Calculated properties

1. triclinic Cs₃KLi₄O₄ (P1, No. 1): SevenNet-l3i5 (machine-learned potential) E_f -1.32 eV per atom
2. rhombohedral Al₇As₂Sb₅ (R3m, No. 160), uniaxially strained by +2% along [112̄0], zero transverse strain: PET-OMAD-S (machine-learned potential) strain-induced change in total energy 3.272 meV atom⁻¹, tension-positive uniaxial stress 1.887 GPa
3. tetragonal Zn₂LaInSi (I4mm, No. 107): PET-OMat-S (machine-learned potential) E_f -0.38 eV per atom
4. trigonal hafnium tungstate (HfW₂O₈) (P3̄m1, No. 164), -1.6% equibiaxial strain in (0001): HSE06+D3 calculated band gap Eg 5.22 eV
5. monoclinic InGaAlSb₃ (Cm, No. 8): PBEsol calculated smallest direct gap 0.267 eV
6. rhombohedral LaCo₂Ga (R3̄m, No. 166): r2SCAN net magnetization 0.81 Bohr magnetons per atom
7. monoclinic Ba₂CaMgC₄O₁₂ (Pm, No. 6): RS-DDH calculated smallest direct gap 8.517 eV
8. monoclinic Sb₄Te₄SeS (P2/m, No. 10): r2SCAN+D3(BJ) (remark: without LO-TO splitting) highest-frequency Γ mode without LO–TO splitting 188 cm⁻¹
9. monoclinic In₂GaAsBi₂ (Cm, No. 8): WC N(E) within ~0.2 eV of EF 0.411 states/eV per atom
10. ZnInGaTe2Se2 (C2): HSE06 volume per atom 29.4 Å³ per atom
11. YInN2 (I41/amd): LDA E_f -1.04 eV per atom
12. trigonal Cd₃Hg₅S₆Se₂ (P3m1, No. 156): PET-OMat-S (machine-learned potential) E_f -0.32 eV per atom
13. orthorhombic ordered Mg₀.₆Zn₀.₂Cd₀.₂ (Imm2, No. 44), under 0.5 GPa: LAK N(E) within ~0.2 eV of EF 0.269 states/eV per atom
14. orthorhombic barium hexafluorozirconate (BaZrF₆) (Cmme, No. 67), +1.5% equibiaxial strain in (001): PBEsol strain-induced change in total energy 2.511 meV atom⁻¹, direction-averaged in-plane stress σip (positive for tension) 1.814 GPa
15. LaBiSc2O6 (R3): PBEsol (remark: without LO-TO splitting) highest-frequency Γ mode without LO–TO splitting 665 cm⁻¹
16. rock-salt cesium fluoride, uniaxially strained by +1.6% along [001], zero transverse strain: GW (G0W0@PBE) calculated smallest direct gap 8.520 eV
17. MoPt (Pmma): HSE06 lowest Γ-point phonon frequency excluding acoustic modes (imaginary reported as negative) 99.79 cm⁻¹
18. HfTi3Ga2N2 (P3m1): SevenNet-0 (machine-learned potential) single-crystal elastic constant C44 50.25 GPa, Poisson's ratio from the Hill-averaged bulk and shear moduli 0.344, longitudinal sound speed in the polycrystalline material 5.528 km/s, speed of sound (shear waves, polycrystal) 2.698 km/s, Debye temperature derived from elastic moduli 375.5 K
19. tetragonal TaPO₅ (P4/nmm, No. 129), fixed TaSbO₅ cell: DD-r2SCANH+SOC calculated band gap Eg 5.39 eV
20. YZnGa2 (P4/mmm): r2SCAN+SOC N(E) within ~0.2 eV of EF 0.270 states/eV per atom, Fermi-surface average of vF 9.141 10⁵ m/s
21. rhombohedral RbYTe₂ (R3m, No. 160): SCAN volume per atom 37.6 Å³ per atom
22. orthorhombic ordered Ba₂Sb₀.₅As₀.₅ (Cmcm, No. 63): r2SCAN avg. distance from Sb to its 9 NNs 3.652 Å
23. TiWTaC3 (P3m1): PBEsol (remark: without LO-TO splitting) highest-frequency Γ mode without LO–TO splitting 670 cm⁻¹
24. tetragonal TaVPt₂Al₂ (P4̄m2, No. 115): optB88-vdW calculated band gap Eg 0.00 eV